DFT-PBEsol run on Mn2SbAs in No. 187 (remark: doubtful: it includes the strain energy of another functional's geometry) finished: ΔE_mix vs. P63/mmc MnSb and P63/mmc MnAs = 34.12 meV/atom
PET-OMat-S (machine-learned potential) run on Mn4Sb3As in No. 187 (remark: doubtful: the cell and its end members may not have kept one structure) finished: ΔE_mix vs. P63/mmc MnSb and P63/mmc MnAs = 27.19 meV/atom